Compound  Symmetry  Case  Method  Theoretical minimum vertical band gap [eV]
CaSO4  F-43m  +0.5% uniaxial strain along [001]  DFT (PBE)  5.052
Zn2SSe  Pmn21  -  PBEsol+SOC  1.240